compound, space group, case, method, DOS near E_F (about ±0.4 eV) [states/eV per atom]
Y3CuGa2Al3, "P31m, No. 157", "neutral yttrium-on-gallium antisite (YGa), periodic cell with 27 atoms", HSE12s, 0.399
Ca2Rh6B, "Fm-3m, No. 225", "neutral rhodium vacancy (VRh), periodic cell with 36 atoms", HSE, 0.541